First-principles data

Calculations on the (110) surface of MgCuSn intermetallic (F-43m) with learned potential, on a structure that it relaxed and DFT didn't yield a hydrogen adatom adsorption energy Ead predicted by an ML potential on its own relaxed structure of -0.16 eV.
Calculations on the (112) surface of ZrIn3 (I4/mmm) with PET-MAD, on a structure that it relaxed and DFT didn't yield a hydrogen adatom adsorption energy Ead predicted by an ML potential on its own relaxed structure of -0.27 eV, a ΔE_ads of CO (ML potential for both geometry optimisation and energy) of -1.55 eV and a MLP-predicted Ead of H minus that of CO on the MLP-relaxed structure of 1.28 eV.